When Ca<sub>4</sub>Mg<sub>2</sub>Sb<sub>3</sub>As (Cm) is calculated with PBEsol+D3 (remark: doubtful: it includes the strain energy of another functional's geometry), the ΔE<sub>f</sub> is -0.95 eV/atom. We ran HSE06 on Ag<sub>2</sub>ZnSiSTe<sub>3</sub> (Cm) and found that its conduction-band effective mass is 0.14 m₀.